DFT results

Calculations on NbTi2P in Cmcm with r²SCAN yield a L* (CIELAB colour) of 78, a CIELAB a* (+ red, − green) of 0.00, a b* of 2 and a CIELAB chroma C* of 2.

Calculations on In5Ir2Ti4 in P2/m with r²SCAN yield an average volume of titanium atoms by Bader partitioning of 11.3 Å3, an average volume of iridium atoms by Bader partitioning of 22.2 Å3 and an average volume of indium atoms by Bader partitioning of 23.5 Å3.

Calculations on Ag2Mg3Y2 in C2/m with r²SCAN yield a L* (CIELAB colour) of 83, a CIELAB a* (+ red, − green) of -1, a b* of 6 and a CIELAB chroma C* of 6.

Calculations on Al9Co4Hf11 in Cmmm with r²SCAN yield a mean net atomic charge of Hf from Bader analysis of 1.03 e, a mean net atomic charge of Co from Bader analysis of -1.95 e and a mean net atomic charge of Al from Bader analysis of -0.39 e.

With r²SCAN shifted to the HSE06 gap, we obtain for SnBaO3 in C2/c a real part of the refractive index for E ∥ a at 589 nm of 1.89, a refractive index n along [010] at λ = 589 nm of 1.92 and a n(589 nm, E ⊥ ab) of 1.93. In experiments on SnBaO3 (Pm-3m), the refractive index is 2.35 (single crystal, at 355 nm, melt-grown, ellipsometry).

With r²SCAN, we obtain for Pt2Te in P63/mmc a ρλ figure of merit along the worst transport axis of 12.6 ×10⁻¹⁶ Ω m².

With r²SCAN, we obtain for In3AuO6 in P-1 an electron DOS mass m_de of 0.24 m_e, a N_c at 300 K of 3e+18 per cm³, a CB1–CB2 separation of 1.05 eV, a m_h of 1.6 m_e, a density-of-states mass m_d* for holes of 2.1 m_e and a 300 K effective density of valence-band states N_V of 7.5e+19 per cm³.

Calculations on MnK2F6 in P6_3mc with r²SCAN + spin-orbit coupling yield a magnetic anisotropy constant K of 0.023 MJ/m³, a magnetocrystalline anisotropy energy of 0.018 meV per magnetic atom and a spin-only saturation magnetization μ₀M_s of 0.27 T.